| compound | symmetry | method | E_f [eV/atom] |
|---|---|---|---|
| Sr2OI2 | #65 | SevenNet-0+D3(BJ) (machine-learned potential) | -2.26 |